Calculated properties

We ran r2SCANh on Be2AsN3 (Cmc21) and found that its calculated electronic band gap is 5.09 eV.
We ran r²SCAN on quaternary Heusler MnCoNiSn and found that its E$_{form}$ is -0.22 eV/atom.
When monoclinic FeCrO$_{3}$ (C2/m, #12) is calculated with r²SCAN, the density is 4.85 g/cc, the decomposition energy (negative if stable) is 23 meV atom⁻¹ and the cohesion energy is 5.37 eV/atom. As measured, FeCrO3 (R-3c) has a density of 5 g/cm³.
When orthorhombic BaSrRu$_{2}$O$_{6}$ (Pmma, #51) is calculated with r²SCAN, the density is 6.92 g/cc, the decomposition energy (negative if stable) is 24 meV atom⁻¹, the cohesion energy is 5.37 eV/atom and the DOS(E$_{F}$) is 0.24 per eV per atom.
When W2Re4C3 (Pbcn) is calculated with r²SCAN, the net magnetization is 0.00 μ_B/atom.
When SnTaOF5 (P-1) is calculated with r2SCAN+rVV10, the density is 5.91 g/cc, the decomposition energy (negative if stable) is 15 meV atom⁻¹ and the cohesion energy is 5.44 eV/atom.
We ran an optimally tuned hybrid (PBE-based) on cubic K$_{2}$GeBr$_{6}$ (Fm$\bar{3}$m, #225) and found that its tuned amount of Fock exchange in the short range is 37.6 % and its WF spread Ω for the orbital used to tune the hybrid is 8.12 Å².
When triclinic CaNiF$_{5}$ (P$\bar{1}$, #2) is calculated with r2SCAN+U, the density is 3.38 g/cc and the decomposition energy (negative if stable) is -3 meV atom⁻¹.
We ran r²SCAN on tetragonal RaSrHf$_{2}$O$_{6}$ (P4$_{2}$/mcm, #132) and found that its density is 8.79 g/cc, its decomposition energy (negative if stable) is 24 meV atom⁻¹ and its cohesion energy is 6.89 eV/atom.
When Mg3CrS4 (I4/mcm) is calculated with r2SCANh, the calculated min. direct gap is 0.59 eV and the density is 3.02 g/cc.
We ran PBE on TaOs (Pnma) and found that its density is 18.70 g/cc, its decomposition energy (negative if stable) is 83 meV atom⁻¹, its cohesion energy is 8.46 eV/atom and its DOS(E$_{F}$) is 0.79 per eV per atom.
We ran r²SCAN on rhombohedral Fe$_{6}$RuBe$_{2}$ (R$\bar{3}$, #148) and found that its density is 7.51 g/cc, its cohesion energy is 4.63 eV/atom and its DOS(E$_{F}$) is 0.443 per eV per atom.
When orthorhombic BaAg$_{2}$SnSe$_{4}$ (I222, #23) is calculated with HSE06, the calculated min. direct gap is 1.24 eV.
We ran r²SCAN on tetragonal RuAl$_{2}$ (I4/mmm, #139) and found that its E$_{form}$ is -0.75 eV/atom.
When rhombohedral Li$_{4}$Cd$_{5}$Bi$_{5}$ (R3m, #160) is calculated with r2SCAN+rVV10, the net magnetization is 0.00 μ_B/atom.
When monoclinic Na$_{2}$NiFeO$_{4}$ (P2/m, #10) is calculated with r2SCAN+U, the E$_{form}$ is -1.56 eV/atom.
We ran r²SCAN on rhombohedral TiSn(BO$_{3}$)$_{2}$ (R$\bar{3}$, #148) and found that its net magnetization is 0.00 μ_B/atom.
When orthorhombic LiTi$_{2}$O$_{3}$ (Immm, #71) is calculated with r²SCAN, the net magnetization is 0.00 μ_B/atom.
When monoclinic Na$_{3}$RhF$_{6}$ (P2$_{1}$/c, #14) is calculated with HSE06, the calculated electronic band gap is 4.68 eV.
When monoclinic Zr$_{2}$CrFeGe$_{2}$ (P2$_{1}$/m, #11) is calculated with r²SCAN, the net magnetization is 0.00 μ_B/atom.
We ran r2SCAN+rVV10 on Ba2HgPb (Fm-3m) and found that its E$_{form}$ is -0.75 eV/atom.
We ran DD-RSH-CAM with spin-orbit coupling on Tl2HfCl6 (Fm-3m) and found that its calculated electronic band gap is 6.09 eV.
We ran r2SCAN+D4 on monoclinic Cu$_{3}$(TeO$_{3}$)$_{2}$F$_{2}$ (C2/m, #12) and found that its average volume per atom is 13.6 Å³/atom.
When cubic MnRhPtZn (F$\bar{4}$3m, #216) is calculated with r²SCAN, the net magnetization is 0.00 μ_B/atom.